We ran LAK ΔSCF on r2SCAN geometries on an O atom (neighbours Zn at 1.90 Å (which has 4 O), In at 2.07 Å (4 O), In at 2.10 Å (6 O); 3.11 Å from the defect) at an O vacancy holding two H (charge 0; as two H on metals; the missing O was bonded to 3 In and 1 Zn; nearest metals In at 2.0 Å, In at 2.1 Å, In at 2.4 Å, Zn at 2.7 Å and In at 3.3 Å) in In-Zn-O in the amorphous phase (In:Zn at. ratio 2:1) (remark: not checked against measurements; a learned potential made the glass) and found that its XPS chemical shift ΔE$_{b}$ of the O 1s level relative to its mean in the defect-free film is -0.29 eV.
We ran LAK ΔSCF on r2SCAN geometries on an O atom (neighbours In at 2.07 Å (which has 5 O), In at 2.14 Å (4 O), In at 2.20 Å (6 O); 2.36 Å from the defect) at an O vacancy (charge +2; the missing O was bonded to 4 In; nearest metals In at 2.2 Å, In at 2.5 Å, In at 2.5 Å, In at 2.6 Å and In at 3.1 Å) in amorphous 4:1:1 indium-gallium-zinc oxide (remark: not checked against measurements; a learned potential made the glass; without the cell's charged background, about 0.2 eV higher per unit of positive charge) and found that its XPS chemical shift ΔE$_{b}$ of the O 1s level relative to its mean in the defect-free film is 0.56 eV.
When an O atom (of a hydroxyl; neighbours In at 2.10 Å (which has 5 O), Zn at 2.26 Å (5 O), In at 2.28 Å (5 O); H at 0.990 Å; 0.99 Å from the defect) at an O vacancy holding two H (charge +2; as one H on metal and a hydroxyl; the missing O was bonded to 3 In and 1 Zn; nearest metals In at 2.2 Å, In at 2.4 Å, Zn at 2.5 Å, In at 3.1 Å and In at 3.2 Å) in amorphous 1:3:6 indium-gallium-zinc oxide is calculated with r2SCAN ΔSCF (remark: a learned potential made the glass; without the cell's charged background, about 0.2 eV higher per unit of positive charge), the XPS chemical shift ΔE$_{b}$ of the O 1s level relative to its mean in the defect-free film is 1.13 eV.
When an O atom (bonded to 2 Ga at 1.84 to 1.86 Å and 1 Zn at 2.06 Å; 2.6 Å from the defect's centre; 3.3 Å into the amorphous InGaZnO4 from the interface) at an O vacancy with 2 N in place of 2 O beside it (charge +5; spin moment 1 μB; 4.0 Å into the amorphous InGaZnO4 from the interface) in a stack of a-SiO$_{2}$ on a-InGaZnO$_{4}$ (model 2) is calculated with HSE06 ΔSCF (remark: atoms' shifts narrowly missed their lab check; one small model of the interface; the mean of any spin-split line; includes a wider rearrangement of the stack; an unsure alignment; atoms move off their sites; the defect has rebonded away from its first site), the E$_{B}$(O 1s, with defect) − E$_{B}$(O 1s, same atom without defect) is 1.84 eV.
When an O atom (neighbours Ga at 1.83 Å (which has 4 O), In at 2.08 Å (6 O), In at 2.14 Å (5 O), In at 2.34 Å (6 O); 2.61 Å from the defect) at interstitial H (charge -1; as H on metal; nearest metals In at 2.0 Å, In at 2.0 Å, Zn at 2.6 Å, Zn at 3.0 Å and Ga at 3.2 Å) in amorphous In-Ga-Zn oxide (In:Ga:Zn = 5:1:3) is calculated with r2SCAN ΔSCF (remark: not checked against measurements; a learned potential made the glass; usually not the lowest form at this charge; without the cell's charged background, about 0.2 eV higher per unit of positive charge), the XPS chemical shift ΔE$_{b}$ of the O 1s level relative to its mean in the defect-free film is 0.13 eV.
When the complex formed by a substitutional Y impurity at the La site and an O vacancy defect in hexagonal La$_{2}$O$_{3}$ (charge 0, on the O site with 6 La at 2.73 Å, atom: O with 5 La at 2.68 to 2.75 Å and 1 Y at 2.80 Å, 2.8 Å from the defect) is calculated with HSE06 ΔSCF on r2SCAN geometries (remark: such values missed their lab check), the O 1s XPS chemical shift vs. the equivalent site in the defect-free crystal is -0.08 eV and the ΔE$_{B}$(O 1s) relative to the perfect-crystal O site average is -0.34 eV.
We ran LAK ΔSCF on r2SCAN geometries on an O atom (of a hydroxyl; neighbours Ga at 1.92 Å (which has 4 O), In at 2.15 Å (4 O); H at 0.987 Å; 0.99 Å from the defect) at an O vacancy holding two H (charge +2; as one H on metal and a hydroxyl; the missing O was bonded to 3 In and 1 Ga; nearest metals In at 2.0 Å, In at 2.2 Å, Ga at 2.4 Å, In at 2.8 Å and In at 3.8 Å) in In-Ga-O in the amorphous phase (In:Ga at. ratio 1:1) (remark: a learned potential made the glass; without the cell's charged background, about 0.2 eV higher per unit of positive charge) and found that its XPS chemical shift ΔE$_{b}$ of the O 1s level relative to its mean in the defect-free film is 1.78 eV.
When an O atom (bonded to 4 Hf at 2.00 to 2.37 Å; 2.2 Å from the defect's centre; 2.2 Å into the amorphous HfO2 from the interface) at an O vacancy (charge 0; 0.5 Å into the amorphous HfO2 from the interface) in a stack of a-HfO$_{2}$-coated a-Al$_{2}$O$_{3}$ is calculated with PBEsol ΔSCF on HSE06 geometries (remark: atoms' shifts narrowly missed their lab check; one small model of the interface), the O 1s binding energy shift relative to the average inside the defect-free amorphous HfO$_{2}$ is 0.80 eV, the initial-state part of ΔE$_{B}$(O 1s) w.r.t. the mean E$_{B}$ of interior sites in amorphous HfO$_{2}$ with the defect absent is 0.67 eV and the total minus initial-state O 1s BE shift, both measured from the mean line inside the amorphous HfO$_{2}$ with the defect absent is 0.13 eV.
When an O atom (of a hydroxyl; neighbours In at 2.17 Å (which has 6 O), In at 2.20 Å (6 O), In at 2.44 Å (6 O); H at 1.020 Å; 1.02 Å from the defect) at interstitial H (charge +1; as a hydroxyl; nearest metals In at 2.5 Å, In at 2.6 Å, In at 2.8 Å, Ga at 2.8 Å and In at 3.1 Å) in In-Ga-O in the amorphous phase (In:Ga at. ratio 2:1) is calculated with r2SCAN ΔSCF (remark: a learned potential made the glass; without the cell's charged background, about 0.2 eV higher per unit of positive charge), the XPS chemical shift ΔE$_{b}$ of the O 1s level relative to its mean in the defect-free film is 1.21 eV.
We ran r2SCAN ΔSCF on an O atom (neighbours Zn at 2.00 Å (which has 5 O), Zn at 2.02 Å (4 O), Zn at 2.16 Å (5 O), In at 2.18 Å (5 O); 2.75 Å from the defect) at an O vacancy (charge 0; the missing O was bonded to 3 In; nearest metals In at 1.8 Å, In at 1.9 Å, In at 2.2 Å, Zn at 3.4 Å and Zn at 3.5 Å) in In-Zn-O in the amorphous phase (In:Zn at. ratio 5:1) (remark: not checked against measurements; a learned potential made the glass; it may ionize in a larger cell; includes a lasting rearrangement of the glass) and found that its XPS chemical shift ΔE$_{b}$ of the O 1s level relative to its mean in the defect-free film is -0.16 eV.
When an O atom (of a hydroxyl; neighbours Ga at 1.92 Å (which has 4 O), Zn at 2.21 Å (3 O), In at 2.23 Å (6 O); H at 1.007 Å; 1.01 Å from the defect) at interstitial H (charge -1; as a hydroxyl; nearest metals Ga at 2.3 Å, Zn at 2.6 Å, In at 2.7 Å, Ga at 2.8 Å and In at 2.8 Å) in amorphous 3:1:2 indium-gallium-zinc oxide is calculated with HSE06 ΔSCF on r2SCAN geometries (remark: a learned potential made the glass; it may ionize in a larger cell; metals trap two of the electrons, and in HSE06 such forms are almost never as stable as charge +1; without the cell's charged background, about 0.2 eV higher per unit of positive charge), the XPS chemical shift ΔE$_{b}$ of the O 1s level relative to its mean in the defect-free film is 1.75 eV.
We ran HSE06 ΔSCF on r2SCAN geometries on an O atom (of a hydroxyl; neighbours Ga at 2.00 Å (which has 5 O), In at 2.22 Å (6 O), In at 2.32 Å (5 O); H at 0.991 Å; 0.99 Å from the defect) at interstitial H (charge +1; as a hydroxyl; nearest metals Ga at 2.5 Å, Ga at 2.6 Å, In at 2.8 Å, Ga at 2.8 Å and In at 2.9 Å) in In-Ga-O in the amorphous phase (In:Ga at. ratio 1:5) (remark: a learned potential made the glass; without the cell's charged background, about 0.2 eV higher per unit of positive charge) and found that its XPS chemical shift ΔE$_{b}$ of the O 1s level relative to its mean in the defect-free film is 1.01 eV.
When an O atom (bonded to 2 Si at 1.62 Å with an angle of 131°; 3.5 Å from the defect's centre; 2.0 Å into the amorphous SiO2 from the interface) at a Si dangling bond (backed by three Si) with added Cl (charge 0; 0.4 Å into the Si from the interface) in a stack of crystalline Si(001) with a nitrided SiO$_{2}$ overlayer is calculated with r2SCAN ΔSCF on HSE06 geometries (remark: atoms' shifts narrowly missed their lab check; one small model of the interface), the E$_{B}$(O 1s, with defect) − E$_{B}$(O 1s, same atom without defect) is -0.13 eV.
We ran r2SCAN ΔSCF on an O atom (neighbours Zn at 1.90 Å (which has 4 O), Zn at 1.95 Å (4 O), In at 2.20 Å (5 O), In at 2.32 Å (6 O); 2.52 Å from the defect) at an O vacancy with one H 3.4 Å away (charge -1; as H on metal; the missing O was bonded to 1 In, 1 Ga and 2 Zn; the metals nearest to the vacant site are In at 1.4 Å, In at 2.1 Å, In at 2.1 Å, Zn at 3.0 Å and Ga at 3.4 Å) in amorphous 4:2:3 indium-gallium-zinc oxide (remark: not checked against measurements; a learned potential made the glass; metals trap two of the electrons, and in HSE06 such forms are almost never as stable as charge +1; without the cell's charged background, about 0.2 eV higher per unit of positive charge) and found that its XPS chemical shift ΔE$_{b}$ of the O 1s level relative to its mean in the defect-free film is -0.63 eV.
We ran r2SCAN ΔSCF on an O atom (neighbours Ga at 1.85 Å (which has 4 O), Zn at 2.04 Å (3 O), In at 2.18 Å (5 O), Zn at 2.43 Å (5 O); 3.59 Å from the defect) at an O vacancy with one H 3.5 Å away (charge -1; as H on metal; the missing O was bonded to 2 In and 1 Zn; the metals nearest to the vacant site are In at 1.6 Å, Zn at 1.7 Å, Zn at 1.8 Å, In at 3.6 Å and Zn at 4.0 Å) in amorphous 2:1:2 indium-gallium-zinc oxide (remark: not checked against measurements; a learned potential made the glass; metals trap two of the electrons, and in HSE06 such forms are almost never as stable as charge +1; without the cell's charged background, about 0.2 eV higher per unit of positive charge) and found that its XPS chemical shift ΔE$_{b}$ of the O 1s level relative to its mean in the defect-free film is -0.04 eV.
When an O atom (in C4H12NOSi; bonded to H and Si; accepting an H bond from O, donating an H bond to O) of the adsorbed product of the step O-SiH2(NHtBu)* + OH → O-SiH(NHtBu)(OH)* + H (earlier: SiH2(NHtBu)2 binds at O-H and loses NHtBu as tBuNH2) on α-cristobalite SiO2(101) with 4.9 single silanols per nm² (coverage 0.61 per nm²) is calculated with PBEsol ΔSCF on r2SCAN+rVV10 geometries (remark: not checked against measurements; the product may have lower forms), the O 1s chemical shift referenced to the oxygen atom bonded to 2 H in the free H$_{2}$O molecule is -1.91 eV.
When an O atom (bonded to 1 H at 0.97 Å, 1 Zn at 2.04 Å and 2 In at 2.12 to 2.32 Å; bonded to the added H; 5.4 Å into the amorphous InGaZnO4 from the interface) at interstitial H (charge +1; 5.8 Å into the amorphous InGaZnO4 from the interface) in a stack of a-HfO$_{2}$-coated a-InGaZnO$_{4}$ is calculated with PBEsol ΔSCF on HSE06 geometries (remark: atoms' shifts narrowly missed their lab check; one small model of the interface), the O 1s binding energy shift relative to the average inside the defect-free amorphous InGaZnO$_{4}$ is 1.87 eV, the initial-state part of ΔE$_{B}$(O 1s) w.r.t. the mean E$_{B}$ of interior sites in amorphous InGaZnO$_{4}$ with the defect absent is 1.22 eV and the total minus initial-state O 1s BE shift, both measured from the mean line inside the amorphous InGaZnO$_{4}$ with the defect absent is 0.65 eV.
We ran PBEsol ΔSCF on r2SCAN geometries on an O atom (bonded to 2 Hf at 1.89 to 2.12 Å and 1 Ta at 2.22 Å; 3.1 Å from the defect's centre; 2.0 Å into the monoclinic HfO2(001) from the electrode's outer plane) at Cl on O's site (2.2 Å into the monoclinic HfO2(001) from the electrode's outer plane) in a stack of monoclinic HfO2(001) between TaN(001) electrodes (remark: atoms' shifts narrowly missed their lab check; one small model of the interface; the stack has a lower, rebuilt form; the shift's zero is unsure by a few tenths of an eV) and found that its O 1s core-level binding-energy shift ΔE$_{B}$ from the mean peak position 3 to 5.5 Å from the metal in monoclinic HfO$_{2}$(001) with the defect absent is 0.06 eV, its initial-state component of the O 1s CLS vs. the mean line in pristine m-HfO$_{2}$(001) at 3–5.5 Å from the metal is 0.14 eV and its O 1s core-level shift due to final-state effects, taking as reference the mean line 3 to 5.5 Å from the metal in the defect-free monoclinic HfO$_{2}$(001) film is -0.08 eV.
When an O atom (bonded to 3 Hf at 2.05 to 2.30 Å; 2.6 Å from the defect's centre; 1.7 Å into the amorphous HfO2 from the interface) at an O vacancy (charge +2; 1.1 Å into the amorphous HfO2 from the interface) in a stack of a-HfO$_{2}$-coated a-InGa$_{3}$Zn$_{2}$O$_{8}$ is calculated with r2SCAN ΔSCF on HSE06 geometries (remark: atoms' shifts narrowly missed their lab check; one small model of the interface; includes a wider rearrangement of the stack), the O 1s binding energy shift relative to the average inside the defect-free amorphous HfO$_{2}$ is 0.57 eV.
We ran PBEsol ΔSCF on HSE06 geometries on an O atom (bonded to 1 Si at 1.60 Å and 1 Hf at 2.03 Å with an angle of 100°; 4.4 Å from the defect's centre; 0.7 Å into the amorphous SiO2 from the interface) at an O vacancy (charge 0; 0.6 Å into the amorphous SiO2 from the interface) in a stack of amorphous SiO$_{2}$ with an orthorhombic Hf$_{0.5}$Zr$_{0.5}$O$_{2}$(100) overlayer (remark: atoms' shifts narrowly missed their lab check; one small model of the interface; the alloy is an ordered stand-in; includes a wider rearrangement of the stack; includes this model's interface dipole) and found that its ΔE$_{B}$(O 1s) relative to the mean defect-free o-Hf$_{0.5}$Zr$_{0.5}$O$_{2}$ line is -0.28 eV, its initial-state ΔE$_{B}$ of O 1s relative to the mean line in orthorhombic Hf$_{0.5}$Zr$_{0.5}$O$_{2}$ without the defect is -0.97 eV and its O 1s ΔBE, final-state part (ref. mean line inside defect-free o-Hf$_{0.5}$Zr$_{0.5}$O$_{2}$) is 0.69 eV.
We ran HSE06 ΔSCF on r2SCAN geometries on an O atom (neighbours Ga at 1.84 Å (which has 5 O), In at 2.11 Å (6 O), In at 2.30 Å (6 O), In at 2.39 Å (5 O); 2.74 Å from the defect) at interstitial H (charge -1; as H on metal; nearest metals In at 1.8 Å, Ga at 1.9 Å, Ga at 2.7 Å, Ga at 3.2 Å and In at 3.2 Å) in amorphous 2:1:1 indium-gallium-zinc oxide (remark: not checked against measurements; a learned potential made the glass; the structure isn't a minimum in HSE06; usually not the lowest form at this charge; includes a lasting rearrangement of the glass; without the cell's charged background, about 0.2 eV higher per unit of positive charge) and found that its XPS chemical shift ΔE$_{b}$ of the O 1s level relative to its mean in the defect-free film is -0.27 eV.
We ran PBEsol ΔSCF on r2SCAN geometries on Ga on Mg's site next to Ga on Mg's site in MgO in Fm-3m (charge 0, atom: O with 4 Mg at 1.96 to 2.23 Å and 2 Ga at 2.00 to 2.39 Å, 2.0 Å from the defect) (remark: such values missed their lab check) and found that its change in oxygen 1s binding energy from its perfect-crystal value is -0.42 eV.
When an O atom (bonded to 2 O, and to Zr of the surface) of intact adsorbed O3 on clean m-ZrO$_{2}$(-111) (coverage 0.75 per nm²) is calculated with HSE06 ΔSCF on r2SCAN+rVV10 geometries (remark: not checked against measurements; less sure, as electrons probably drifted into a level that the hole pulls down), the O 1s chemical shift relative to O with 2 O neighbors in gas-phase O$_{3}$ is -7.31 eV.
When an O atom (bonded to 3 Al at 1.84 to 1.86 Å; 2.7 Å from the defect's centre; 5.0 Å into the amorphous Al2O3 from the interface at the Ga face (0001) of Al0.25Ga0.75N) at an O vacancy (charge +2; 3.6 Å into the amorphous Al2O3 from the interface at the Ga face (0001) of Al0.25Ga0.75N) in a stack of Al$_{2}$O$_{3}$/Al$_{0.25}$Ga$_{0.75}$N(0001) is calculated with r2SCAN ΔSCF on HSE06 geometries (remark: atoms' shifts narrowly missed their lab check; one small model of the interface; the glass has partly ordered; includes a wider rearrangement of the stack), the O 1s binding energy shift relative to the average inside the defect-free amorphous Al$_{2}$O$_{3}$ is 0.99 eV.
We ran HSE06 ΔSCF on r2SCAN geometries on an O atom (neighbours Zn at 2.06 Å (which has 3 O), In at 2.12 Å (5 O), In at 2.17 Å (5 O), In at 2.33 Å (6 O); 2.72 Å from the defect) at an O vacancy (charge 0; the missing O was bonded to 1 In and 3 Zn; nearest metals Zn at 1.6 Å, Zn at 1.8 Å, Zn at 1.8 Å, In at 2.6 Å and Zn at 3.1 Å) in amorphous In-Zn oxide (In:Zn = 1:3) (remark: not checked against measurements; a learned potential made the glass) and found that its XPS chemical shift ΔE$_{b}$ of the O 1s level relative to its mean in the defect-free film is -0.12 eV.
We ran HSE06 ΔSCF on an O atom (bonded to 4 Hf at 2.06 to 2.56 Å; 1.1 Å from the defect's centre; 1.9 Å into the amorphous HfO2 from the SiO2/HfO2 interface nearest the channel's upper face) at an O vacancy (charge +2; 1.6 Å into the amorphous HfO2 from the SiO2/HfO2 interface nearest the channel's upper face) in a stack of (001) silicon with HfO$_{2}$ over an interlayer of SiO$_{2}$ (remark: atoms' shifts narrowly missed their lab check; one small model of the interface; includes a wider rearrangement of the stack; atoms move off their sites; the defect has rebonded away from its first site; a final state kept from drawing electrons into an empty level; includes this model's interface dipole) and found that its E$_{B}$(O 1s) − mean E$_{B}$(O 1s, interior of defect-free a-SiO$_{2}$ on the upper channel face) is -0.94 eV.
We ran PBEsol ΔSCF on r2SCAN+rVV10 geometries on an O atom (in C5H8InO3; bonded to C and In; one of 2 alike) of the adsorbed product of the step O-In(acac)2* + H2O → O-In(OH)(acac)* + Hacac (earlier: In(acac)3 binds at O-H and loses acac as Hacac) on non-crystalline InGaZnO$_{4}$ carrying 6.9 OH per nm² of surface (coverage 0.86 per nm²) (remark: not checked against measurements; one small patch, and a learned potential made the glass; the surface is metastable, as it has a lower form; the product may have lower forms) and found that its core-level O 1s binding-energy shift (relative to O bonded to C and In in gaseous In(acac)3) is -0.61 eV.
When an O atom (neighbours In at 2.06 Å (which has 5 O), In at 2.09 Å (5 O), In at 2.10 Å (6 O); 2.58 Å from the defect) at an O vacancy holding one H (charge -1; as H on metal; the missing O was bonded to 3 In; nearest metals In at 1.9 Å, In at 2.0 Å, In at 2.4 Å, In at 3.0 Å and Ga at 3.5 Å) in amorphous 3:2:1 indium-gallium-zinc oxide is calculated with LAK ΔSCF on r2SCAN geometries (remark: not checked against measurements; a learned potential made the glass; metals trap two of the electrons, and in HSE06 such forms are almost never as stable as charge +1; without the cell's charged background, about 0.2 eV higher per unit of positive charge), the XPS chemical shift ΔE$_{b}$ of the O 1s level relative to its mean in the defect-free film is -0.79 eV.
When an O atom (of a hydroxyl; neighbours Zn at 2.04 Å (which has 4 O), Zn at 2.22 Å (5 O), In at 2.52 Å (6 O); H at 0.970 Å; 0.97 Å from the defect) at interstitial H (charge +1; as a hydroxyl; nearest metals Zn at 2.4 Å, Ga at 2.6 Å, Zn at 2.6 Å, Zn at 2.7 Å and In at 2.8 Å) in amorphous 5:1:6 indium-gallium-zinc oxide is calculated with r2SCAN ΔSCF (remark: a learned potential made the glass; without the cell's charged background, about 0.2 eV higher per unit of positive charge), the XPS chemical shift ΔE$_{b}$ of the O 1s level relative to its mean in the defect-free film is 1.53 eV.
We ran HSE06 ΔSCF on r2SCAN geometries on the complex formed by a substitutional In impurity at the Ga site and a Ga vacancy defect in monoclinic Ga$_{2}$O$_{3}$ (charge -3, on the Ga site with 4 O at 1.84 to 1.87 Å, the Ga site with 4 O at 1.84 to 1.87 Å, the Ga site with 4 O at 1.84 to 1.87 Å and the Ga site with 6 O at 1.94 to 2.08 Å, atom: O with 3 Ga at 1.98 to 2.02 Å and 1 In at 2.11 Å, 1.9 Å from the defect) (remark: such values missed their lab check) and found that its O 1s XPS chemical shift vs. the equivalent site in the defect-free crystal is -1.51 eV and its ΔE$_{B}$(O 1s) relative to the perfect-crystal O site average is -1.41 eV.
We ran HSE06 ΔSCF on r2SCAN geometries on an O atom (neighbours Ga at 1.82 Å (which has 4 O), Zn at 1.92 Å (4 O), Zn at 1.94 Å (5 O); 2.74 Å from the defect) at interstitial H (charge -1; as H on metal; nearest metals Ga at 1.6 Å, Ga at 2.7 Å, Zn at 2.8 Å, Zn at 3.0 Å and Ga at 3.0 Å) in Ga-Zn-O in the amorphous phase (Ga:Zn at. ratio 2:1) (remark: not checked against measurements; a learned potential made the glass; usually not the lowest form at this charge; includes a lasting rearrangement of the glass; without the cell's charged background, about 0.2 eV higher per unit of positive charge) and found that its XPS chemical shift ΔE$_{b}$ of the O 1s level relative to its mean in the defect-free film is -0.92 eV.
We ran r2SCAN ΔSCF on the complex formed by a substitutional O impurity at the N site and a substitutional Si impurity at the B site in h-BN (at the measured lattice, charge 0, atom: O with 2 B at 1.44 Å and 1 Si at 1.91 Å, part of the defect) (remark: such values missed their lab check) and found that its O 1s core-level binding energy shift relative to substitutional O on the N site in charge state +1 is -2.64 eV, its O 1s BE shift due to initial-state effects, relative to the O-on-N defect at q = +1 is -2.42 eV and its final-state relaxation contribution to the O 1s BE shift (reference: O on the N sublattice at charge +1) is -0.22 eV.